First-principles data

Within r²SCAN+rVV10, FrEuZnTe3 (Cmcm) is found to have a total DOS at the Fermi energy calculated with SOC of 0.60 per eV per atom.
H2Hf2Pd (I4/mmm) was studied in r2SCAN meta-GGA, where its g(EF) equals 0.71 per eV per atom.
BaN3W (P1) was studied in r2SCAN meta-GGA, where its splitting of the top two valence bands equals 0.68 eV.
Within r2SCAN meta-GGA, Ga8Zn3 (Pm-3m) is found to have a plasma energy ħω_p of 7.40 eV, a vF,rms of 11.2 ×10⁵ m/s and a ρ0 × λ of 10.5 ×10⁻¹⁶ Ω m².
GeNi3Y2 (R-3m) was studied in r2SCAN meta-GGA, where its CIE L* equals 75, its CIELAB a* equals 5, its CIELAB yellow-blue coordinate b* equals 2 and its chroma C* equals 6.
La2Pd4AgAl3 (P-4m2) was studied in r2SCAN meta-GGA, where its real part of the dielectric function at 633 nm equals -7.5 and its imaginary part of the dielectric constant at a wavelength of 633 nm equals 12.
Within r²SCAN+rVV10, Cl2INbO (C2) is found to have a density-of-states mass of conduction electrons of 8.3 m_0, an effective density of states at the conduction band edge at 300 K of 6e+20 cm^-3, an energy separation to the next conduction band of 0.04 eV, an effective hole mass of 2.7 m_0, a DOS effective mass m*_DOS (holes) of 4.1 m_0 and a Nv at 300 K of 2.1e+20 cm^-3.
Within r2SCAN meta-GGA, AuPtRhZr (Pmmm) is found to have an average Bader volume of Zr of 12.0 Å^3, an average Bader volume of Rh of 16.6 Å^3, an average Bader volume of Pt of 18.8 Å^3 and an average Bader volume of Au of 18.1 Å^3.
HgMg3O4 (Cmmm) was studied in r²SCAN shifted to the HSE06 gap, where its calculated onset–gap separation (E_onset − E_gap) equals 0.93 eV, its lowest photon energy with direct absorption coefficient α_dir ≥ 10 μm⁻¹ equals 3.83 eV, its optical absorption coefficient for vertical transitions at a wavelength of 589 nm equals 0.00 per μm and its maximum theoretical PV efficiency for a 0.5-micrometer-thick absorber (direct absorption only) equals 3.7 %.
C6H4CuN6O4 (C2/m) was studied in r²SCAN+rVV10, where its closest C–H contact distance equals 1.08 Å, its closest O–N contact distance equals 1.23 Å, its closest C–N contact distance equals 1.33 Å, its NN C–C separation equals 1.39 Å and its closest Cu–N contact distance equals 1.99 Å.
Within r2SCAN meta-GGA, Nb9Ta7 (Pm-3m) is found to have a g(EF) of 1.34 per eV per atom.
Within r2SCAN meta-GGA, TiTaNbRh (P4mm) is found to have a ρλ product along the least favorable axis of 18.3 ×10⁻¹⁶ Ω m².